Computed values

According to HSE03+SOC, a (11-20) film of Co2NiSi3 (~8 Å thick ({110} of the parent cubic lattice), outermost Co replaced by Mn) has a theoretical band gap of 0.00 eV.

According to GGA-PBEsol, NbCo6Al5 (Cmmm, #65) has a magnetic moment of 0.17 μB per atom.

According to HSE, a (010) film of CaMgO2 (calcium magnesium oxide) (film thickness ~9 Å) has an electron affinity of 0.99 eV.

At the GGA-PBEsol level, NbWSi2C4 (P3m1, #156) shows a theoretical band gap of 0.00 eV.

At the GGA-PBEsol level, a (110) film of MoIr (~10 Å thick ({100} of the parent cubic lattice), outermost Ir replaced by Cu) shows a mean distance to the nearest neighbour of 2.633 Å, a height between the outermost atoms of 7.417 Å and a distance from a replaced site to the nearest atom of the rest of the film of 2.605 Å.

At the HSE level, RhCu (I41/amd) shows a density of states within about 0.2 eV of the Fermi level of 0.542 states/eV per atom and a mean Fermi velocity of 3.679 10⁵ m/s.

According to r²SCAN, O substituting for Cl (site 1 of 2) in KNa2YCl6 (R3) (1 in 18) has a substitution energy of 2.27 eV.

At the MS-B86bl level, the (11-20) surface of Mg4PtPdGe2 (P-6m2) (6.6 Å film) shows a density of states within about 0.2 eV of the Fermi level of 0.445 states/eV per atom.

According to LDA, As(O) in Sr4IrO6 (R-3c, #167) (site fraction 1/24) (remark: doubtful: the moment doesn't fit the electron count, so bands are partly filled on this k-mesh) has a net spin moment of the cell of 1.926 μB and a largest spin moment on one atom of 0.484 μB.

At the r2SCAN+rVV10 level, Mg3MnO4 (I4/mmm) (remark: not the ground state) shows a magnetic moment of 0.62 μB per atom.

At the LDA level, Li12As2BiP (Imm2, #44) (remark: doubtful: the gap is so narrow that the bands may be inverted) shows a hole mass (harmonic mean over directions) of 0.403 m_e.

At the DD-RSH-CAM level, Zr(Ta) in rhombohedral double perovskite Ba2BiTaO6 (site fraction 1/4) (remark: doubtful) shows a net spin moment of the cell of 0.250 μB and a largest spin moment on one atom of 0.028 μB.

According to r²SCAN, Sc2Ti2Sn2O (I4/mmm, #139) has a lattice constant a of 4.153 Å and a lattice constant c of 14.91 Å.

According to HSE06+D3, a sheet of ordered Zr0.75Ti0.25S2 (R-3m, #166) (layer count 3) has a cleavage energy of 0.25 J/m².

At the HISS+SOC level, the (010) surface of BaAgSbSe3 (P21/m) (10.6 Å film) (remark: doubtful: it includes the strain energy of another functional's geometry) shows a surface energy of 0.43 J/m².

At the HSE level, Ti4Au4Al3In (Imm2, #44) (remark: doubtful: the average over energy may be far from the value at the Fermi level itself, and can even change the other way) shows a density of states within about 0.4 eV of the Fermi level of 0.526 states/eV per atom.